{"formula": "TlCd₂SbTe₄", "sg": "R3̄m", "xc": "r2SCAN+rVV10", "mass density [g/cm3]": 6.38, "energy of cohesion [eV atom⁻¹]": 2.56}